Calculations on alpha-trigermanium tetranitride (under biaxial strain of +3% in the (11$\bar{2}$0) plane, other dimensions fixed) with PBE+D3(BJ) yield a calculated VBM–CBM gap of 1.71 eV.
With TASK, we obtain for HfZr2SnO8 (I-42m) a calculated VBM–CBM gap of 5.21 eV.